Calculated properties

At the r2SCAN level, a (10-10)-oriented Y3GeN2 surface (P63/mmc) shows a surface energy γ of 1.13 J/m2.

At the r2SCAN+rVV10 level, Ba3Si2As4 (C2/c) shows a G of 26 GPa and a modulus of elasticity in tension of 64 GPa.

According to r2SCAN, a (210)-oriented NaHgIn surface (Pnma) has an electron work function of 3.45 eV.

According to r2SCAN+rVV10, La5SnTe4 (I4/m) has a mass per unit volume of 6.41 g/cc, a signed distance to the hull of all other phases (positive above) of -1 meV/atom, a cohesive energy per atom of 5.15 eV atom⁻¹ and a density of states at the Fermi level of 0.54 per eV per atom.